Task: estimate the r2SCAN result for Al7 Ba2 Cu1 [P-4m2].
Answer: 5d-projected local density of states at the Fermi level per eV per barium atom 0.40, 3d-projected local density of states at the Fermi level per eV per copper atom 0.11 and 3p-projected local density of states at the Fermi level per eV per aluminum atom 0.29